1. HfS4Sr2 [Pbam], electrons: HSE06 with spin–orbit coupling Seebeck coefficient at 600 K and a carrier concentration of 1e+18 cm⁻³ -586 μV/K, Seebeck coefficient at 600 K and a carrier concentration of 1e+19 cm⁻³ -389 μV/K, Seebeck coefficient at 600 K and a carrier concentration of 1e+20 cm⁻³ -207 μV/K, Seebeck coefficient at 600 K and a carrier concentration of 1e+21 cm⁻³ -71 μV/K
2. Ba2F6OTi [Cc]: r²SCAN (remark: signs depend on the cell's orientation) piezoelectric strain constant d31 -0.6 pC/N, piezoelectric strain constant d32 -3.5 pC/N, piezoelectric strain constant d33 6.9 pC/N, piezoelectric strain constant d35 -8.9 pC/N